Computed values

| Crystal | Space group | Functional | Result |
|---|---|---|---|
| Ta4Nb4Tc | I4/mmm | r²SCAN | plasma frequency 5.95 eV; rms Fermi velocity 4.67 ×10⁵ m/s; resistivity times mean free path 7.11 ×10⁻¹⁶ Ω m²; lowest plasma frequency 5.01 eV; highest plasma frequency 7.48 eV; resistivity times mean free path along best axis 4.43 ×10⁻¹⁶ Ω m² |
| KCu2Cl4 | Fddd | r2SCAN+U+rVV10 | plasma frequency 1.25 eV; rms Fermi velocity 1.31 ×10⁵ m/s; resistivity times mean free path 45.4 ×10⁻¹⁶ Ω m²; lowest plasma frequency 0.13 eV; highest plasma frequency 1.59 eV; resistivity times mean free path along best axis 27.9 ×10⁻¹⁶ Ω m² |
| Ba2NiCuIn6 | R-3m | r²SCAN | plasma frequency 2.96 eV; rms Fermi velocity 4.83 ×10⁵ m/s; resistivity times mean free path 30.1 ×10⁻¹⁶ Ω m²; lowest plasma frequency 2.82 eV; highest plasma frequency 3.21 eV; resistivity times mean free path along best axis 26.8 ×10⁻¹⁶ Ω m² |
| RhPdAgSn | F-43m | r²SCAN | plasma frequency 6.00 eV; rms Fermi velocity 6.23 ×10⁵ m/s; resistivity times mean free path 9.76 ×10⁻¹⁶ Ω m² |
| Y4MgRh2Cu | P4/mmm | r²SCAN | plasma frequency 4.46 eV; rms Fermi velocity 5.27 ×10⁵ m/s; resistivity times mean free path 13.3 ×10⁻¹⁶ Ω m²; lowest plasma frequency 4.38 eV; highest plasma frequency 4.50 eV; resistivity times mean free path along best axis 13.1 ×10⁻¹⁶ Ω m² |
| Er3Ru4Si12 | Cmce | r²SCAN | plasma frequency 1.92 eV; rms Fermi velocity 3.44 ×10⁵ m/s; resistivity times mean free path 49.7 ×10⁻¹⁶ Ω m²; lowest plasma frequency 1.90 eV; highest plasma frequency 1.93 eV; resistivity times mean free path along best axis 48.9 ×10⁻¹⁶ Ω m² |
| La2PtCu3Sn4 | P-4m2 | r²SCAN | plasma frequency 4.19 eV; rms Fermi velocity 5.87 ×10⁵ m/s; resistivity times mean free path 17.4 ×10⁻¹⁶ Ω m²; lowest plasma frequency 3.45 eV; highest plasma frequency 4.52 eV; resistivity times mean free path along best axis 15.1 ×10⁻¹⁶ Ω m² |
| Mg5GaSn | P4/mmm | r²SCAN | plasma frequency 4.63 eV; rms Fermi velocity 8.23 ×10⁵ m/s; resistivity times mean free path 20.1 ×10⁻¹⁶ Ω m²; lowest plasma frequency 4.51 eV; highest plasma frequency 4.69 eV; resistivity times mean free path along best axis 19.3 ×10⁻¹⁶ Ω m² |